Ba3Au3In8 [Immm, no. 71] / r²SCAN / minimum Au–In interatomic distance: 2.78 angstrom / minimum Ba–Au interatomic distance: 3.35 angstrom / minimum Ba–In interatomic distance: 3.60 angstrom